Zn2HgSe3 (P1) / PET-OMat-S+D3(BJ) (machine-learned potential) (remark: doubtful: the cell and its end members may not have kept one structure) / energy of mixing from HgSe and ZnSe in the P3221 structure: 29.51 meV/atom
(1 0 0) Ta2MoSi2 surface (P4/mbm), 13.1-Å-thick slab / N12 / work function: 4.26 eV